| formula | system | theory | remark | energy (enthalpy) relative to AcBbA BcCaB stacking [meV per unit cell] | interlayer spacing d (between the facing atomic planes) [Å] |
|---|---|---|---|---|---|
| bilayer of α-In2Se3 (fourfold side down) on α-In2Se3 (fourfold side up) midway between AcBbA BcCaB and AcBbA CaAbC stacking | under 0.5 GPa of vertical compressive stress, atomic planes lettered upward, capitals mark anions | DFT-LDA | not checked against measurements; a layer's own planes slip at some shifts, so it may keep its form only by symmetry | 28.01 | 2.958 |